DFT results

Q: What does HSE06 + one-dimensional multiphonon theory give for the point defect Rh(Si) in β-Si3N4 (P63/m) (μ_tot(q = -3) = 0 μB, μ_tot(q = -4) = 1 μB) (remark: one charge is never the lowest (negative U); the spin is unsure; an unsure charge correction; the repulsion is overstated; such values missed their lab check badly, and real capture can be far faster)?
A: The electron-capture cross section of the -3 charge state at 300 K, direct multiphonon process is 5.1e-23 cm², the electron-capture cross section of the -3 charge state at 450 K, direct multiphonon process is 4.7e-22 cm², the C_n (300 K, direct multiphonon capture, defect charge q = -3 before capture) is 7.1e-16 cm³/s and the apparent activation energy for thermally activated electron capture, from σ_n(T) near 300 K, capture at charge -3 is 0.15 eV.

Task: estimate the r²SCAN result for an O atom (bonded to 3 Ga; 2.72 Å from the defect) at interstitial H (charge +1; as a hydroxyl; nearest metals Ga at 2.5 Å, Ga at 2.6 Å, Ga at 2.6 Å, Ga at 3.2 Å and Ga at 3.3 Å) in amorphous Ga2O3 (remark: such values missed their lab check; a learned potential made the glass).
Answer: ¹⁷O quadrupole coupling C_Q (eQV_zz/h) 4.75 MHz and quadrupolar asymmetry parameter η_Q 0.32